DFT results

1. Ru-Co-Ni compound RuCo4Ni [#38], (110) surface, 4.3 Å thick: WC mean density of states in a window of roughly ±0.2 eV centred on EF 1.526 states/eV per atom, spin polarization ratio near the Fermi energy -42.62 %, largest on-site spin moment 1.973 μB
2. Mn-Co-Ga compound MnCo5Ga2 [#139], (100) surface, 8.0 Å thick: HISS net magnetic moment μ 1.6 Bohr magnetons per atom